{"compound": "VCoRu2 intermetallic", "space_group": "P4/mmm, tetragonal", "system": "99Ru nuclear gamma resonance (NGR) spectrum", "method": "r2SCAN", "ruthenium isomer shift referenced to metallic ruthenium [mm/s]": 0.11}
{"compound": "Ni4Sr2GeAs3", "space_group": "P-4m2, tetragonal", "method": "r2SCAN", "real part of the dielectric constant at a wavelength of 633 nm": -4.7, "dielectric loss factor ε″ at 633 nm wavelength": 9.8}
{"compound": "CsPu2F7", "space_group": "Cmmm", "method": "r2SCAN shifted to the HSE06 gap", "long-wavelength limit of the optical refractive index n∞": 1.50, "ε_inf": 2.25, "n at 589 nm": 1.51, "birefringence in the long-wavelength limit": 0.005, "birefringence at a wavelength of 589 nm": 0.005, "Abbe coefficient": 69}
{"compound": "TmZn3 intermetallic", "space_group": "Pnma, orthorhombic", "method": "r2SCAN", "volume-normalized absorption cross section of a small nanosphere in water (400–700 nm) [μm²/μm³]": 14, "volume-normalized absorption cross section of a small nanosphere in water (700–1350 nm) [μm²/μm³]": 4.6}
{"compound": "Y6Ir5Al7", "space_group": "P63/mcm", "method": "r2SCAN", "mean Bader atomic volume of yttrium [Å3]": 15.0, "mean Bader atomic volume of iridium [Å3]": 33.1, "mean Bader atomic volume of aluminum [Å3]": 10.8}
{"compound": "RhAsP", "space_group": "P21/c", "method": "r2SCAN", "shear elastic modulus [GPa]": 105, "E-modulus [GPa]": 260, "lateral contraction ratio ν": 0.23, "ρ [g/cm³]": 7.09, "bulk modulus (K) [GPa]": 162, "elastic anisotropy index Aᵁ": 0.51}
{"compound": "TlOs(PO4)2", "space_group": "P-3", "method": "r2SCAN", "3p orbital population per P atom (occupied states)": 1.1, "centroid of the occupied P 3p PDOS (E_VBM = 0) [eV]": -6.07, "2p orbital population per O atom (occupied states)": 5.0, "centroid of the occupied O 2p PDOS (E_VBM = 0) [eV]": -3.98}
{"compound": "scandium zirconium nitride (Sc8ZrN6)", "space_group": "R-3, rhombohedral", "method": "r2SCAN", "(ρλ)_max (worst transport axis) [×10⁻¹⁶ Ω m²]": 79.9}
{"compound": "Ir2PdZn8 intermetallic", "space_group": "Cmmm, orthorhombic", "method": "r2SCAN", "(ρλ)_max (worst transport axis) [×10⁻¹⁶ Ω m²]": 18.4}
{"compound": "Co2GaGe", "space_group": "P4/mmm", "method": "r2SCAN", "net magnetization [μB/atom]": 0.36}
{"compound": "SeF", "space_group": "P1, triclinic", "method": "r2SCAN+rVV10", "Se–F nearest-neighbor distance [Å]": 1.70, "first-neighbor distance r(Se–Se) [Å]": 2.33}
{"compound": "lanthanum nickel titanium sulfide (La2NiTiS5)", "space_group": "Cmc21, orthorhombic", "method": "r2SCAN", "atomic volume [Å^3/atom]": 20.2}
{"compound": "TlGeON", "space_group": "Pca21", "method": "r2SCAN+rVV10", "average electron effective mass [m₀]": 0.51}
{"compound": "Sc7NBr12", "space_group": "R-3", "method": "HSE06", "theoretical direct gap Eg^dir [eV]": 0.52}
{"compound": "Hf3CoPd2Al3 intermetallic", "space_group": "P-62m, hexagonal", "method": "r2SCAN", "N(EF) including spin-orbit coupling [per eV per atom]": 0.61}
{"compound": "strontium gold aluminum germanide (Sr2Au4Al3Ge)", "space_group": "P-4m2, tetragonal", "method": "r2SCAN", "interband part of Im ε(ω) at a photon energy of 3 eV": 4.9, "interband part of Im ε(ω) at a photon energy of 5 eV": 5.5}